Computed values

Crystal; System; Theory; Shortest distance from the molecule's H to the surface's Mo [Å]; Height of the precursor's Ru above the undisturbed layer's top heavy atom [Å]; Net Bader charge of the adsorbed molecule [e]
bare Mo(110); "bis(ethylcyclopentadienyl)ruthenium adsorbed on a full inhibitor layer of acetic acid (bound by AcOH → C2H3O* + O* + ½ H2; 3.9 per nm²), less one molecule per cell,, 1.54 nm² cell"; r2SCAN+rVV10; 3.04; 2.4; 0.00